{"compound": "holmium gallium selenide (Ho2GaSe)", "space_group": "Cmcm, #63", "system": "neutral Se vacancy defect", "method": "r²SCAN", "remark": "4f moments left out", "change in total cell magnetization due to one vacancy [Bohr magnetons]": 0.00}
{"compound": "titanium gallium antimonide (Ti5GaSb2)", "space_group": "I4/mcm, #140", "system": "(100)-oriented surface", "method": "r²SCAN", "surface energy σ [J/m2]": 1.57}
{"compound": "holmium ruthenium germanide (HoRuGe)", "space_group": "Pnma, #62", "method": "r²SCAN", "shear modulus of elasticity [GPa]": 52, "Young's modulus of elasticity [GPa]": 139}
{"compound": "intermetallic Mg2Pd2Ga(112)", "space_group": "Immm, #71", "method": "r²SCAN", "electron work function [eV]": 4.16}
{"compound": "Zn2OS", "space_group": "I-42d", "system": "neutral Zn vacancy, Zn-rich", "method": "r²SCAN", "formation enthalpy [eV]": 4.00}
{"compound": "praseodymium platinum phosphide (PrPt3P)", "space_group": "P4/nmm, #129", "method": "r²SCAN", "remark": "4f moments left out", "net magnetic moment μ [Bohr magnetons per atom]": 0.00}
{"compound": "BaCu16Cd7Sn8S32", "space_group": "I-42m", "method": "r2SCANh", "mass density [g/cc]": 4.72, "energy relative to the most stable decomposition products [meV per atom]": 22}
{"compound": "hafnium manganese boride (HfMnB3)", "space_group": "Cmcm, #63", "system": "non-spin-polarized", "method": "r²SCAN", "calculated Eg [eV]": 0.00}
{"compound": "intermetallic FeCo3", "space_group": "Pm-3m, #221", "method": "r²SCAN", "K0 [GPa]": 202}
{"compound": "intermetallic Ho5Ni2Bi(001)", "space_group": "I4/mcm, #140", "method": "RPBE", "ΔE_C (RPBE) [eV]": 1.41}
{"compound": "SrY4O6", "space_group": "Cmcm", "method": "r²SCAN", "mean atomic volume [Å3/atom]": 14.5}
{"compound": "CaAl(HAsO4)(AsO4)·2H2O(011)", "space_group": "P21, #4", "method": "r2SCAN+rVV10", "surface energy σ [J/m2]": 0.70}